First-principles data

r2SCAN gives a sheet of ordered HfTaS2Te0.5Se1.5 a mean distance to the nearest neighbour of 2.547 Å, a height between the outermost atoms of 3.548 Å, a lattice constant a of 7.165 Å, a lattice constant b of 12.46 Å, a mean distance from Se to its 3 nearest neighbours of 2.629 Å and a mean distance from Te to its 3 nearest neighbours of 2.837 Å.
GAM predicts that monoclinic Sc$_2$CoSiGe (010) in C2/m (3.9 Å film) has a density of states within about 0.2 eV of the Fermi level of 0.920 states/eV per atom.
PBEsol gives rhombohedral ordered Cd$_{0.2}$Hg$_{0.6}$Zn$_{0.2}$Te (11$\bar{2}$0) in R3m (9.1 Å film) a surface energy of 0.19 J/m2.
r2SCAN+D3(BJ) predicts that a neutral Sb$_{\mathrm{Zn}}$ center in monoclinic Sr$_2$ZnNSb in P2$_1$/m (30-atom cell) has a net spin moment of the cell of 1 μB and a largest spin moment on one atom of 0.181 μB.
r2SCAN gives a (0001) slab of EuHg$_3$ (about 8 Å thick) (remark: not the ground state) a work function of 3.75 eV.
WC predicts that monoclinic W$_4$Ni$_3$ (010) in Cm (6.6 Å film) has a calculated band gap of 0.00 eV.
LDA gives tetragonal Nb$_4$Sn$_3$ in I4/mmm a density of states within about 0.2 eV of the Fermi level of 0.657 states/eV per atom.
HSE06 predicts that a neutral V$_{\mathrm{Y}}$ center in monoclinic K$_2$YSbTe$_4$ in P2/m (32-atom cell) (remark: doubtful) has a net spin moment of the cell of 3 μB.
r2SCAN predicts that a neutral O vacancy (site 3 of 3) in a sheet of MnTeMoO6 (36-atom cell) (remark: doubtful) has an ionization energy of 5.94 eV.
PET-OMat-S (machine-learned potential) predicts that Mn2Fe2Co3 in I4/mmm has a bulk modulus of 171 GPa.
HSE06 gives monoclinic Nb$_4$Au (001) in C2/m (16.2 Å film) a calculated band gap of 0.00 eV.
LDA predicts that a P$_{\mathrm{Si}}$ center (site 7 of 7) in monoclinic SiC in Cm (7.14% P) has a density of states within about 0.4 eV of the Fermi level of 0.116 states/eV per atom.